DFT results

[PET-OMAD-S (machine-learned potential)] Ga2Al2P3Bi in P3m1, trigonal: ΔHf = -0.29 eV per atom
[DFT (r2SCAN)] Cr6AlGa2C3 (chromium aluminum gallium carbide) in C2/m, monoclinic (remark: doubtful): ΔHf = -0.06 eV per atom
[hybrid DFT (HSE06)] Ag2GeSSe2 in Cmc21: ΔHf = -0.28 eV per atom
[TM] Ti4TaWAl6 intermetallic in C2/m, monoclinic: ΔHf = -0.32 eV per atom
[DFT (r2SCAN)] Ba3Sr3O2S4 in Cm, monoclinic: ΔHf = -2.49 eV per atom
[PET-OMat-S (machine-learned potential)] Ni6GeAs in P4/mmm, tetragonal: ΔHf = -0.22 eV per atom
[RPA@r²SCAN] Na2Li2SnO4 in C2/m: ΔHf = -1.98 eV per atom
[r²SCAN+D3(BJ)] WSCl4 in P-1: ΔHf = -1.04 eV per atom
[r²SCAN+SOC] Ti3SiN2 in P63/mmc: ΔHf = -1.53 eV per atom
[SCAN+rVV10] TaPtSi (tantalum platinum silicide) in P6_3mc, hexagonal: ΔHf = -0.67 eV per atom
[rev-vdW-DF2] HgP2 (mercury phosphide) in C2/m, monoclinic: ΔHf = 0.34 eV per atom
[DFT-PBEsol] InGaB2As4 in Amm2, orthorhombic: ΔHf = 0.12 eV per atom